clean TiN(100) vs. a-HfO2 with 6.7 OH/nm², initial uptake of tetrakis(dimethylamido)hafnium after the inhibitor butylphosphonic acid (100 Pa; a layer with a one-molecule gap in each cell wherever it stays), precursor partial pressure 10 Pa by transition-state theory on r²SCAN+rVV10 (no better than guessing on published processes) (remark: this method missed its lab check on sticking probabilities; first steps on ideal surfaces, not a film's selectivity; one patch of a glass that a learned potential made; this approach missed its lab check on selectivity; uptake on HfO2 may be too high; uptake on TiN(100) is rough) → lg of the uptake rate on TiN(100) relative to that on HfO2, at 150 °C -22.5, lg of the uptake rate on TiN(100) relative to that on HfO2, at 250 °C -19.4